DFT results

| Compound | Space group | System | Functional | Remark | Top of the highest hop in which the guest moves (above the lowest guest-vacancy pair) [eV] |
|---|---|---|---|---|---|
| RuSi | Pm-3m | V migration by the vacancy mechanism, on Si's site, paired with a vacancy of Si | PBEsol on r²SCAN geometries | not checked against measurements; activation energies built on it missed their lab check | 3.88 |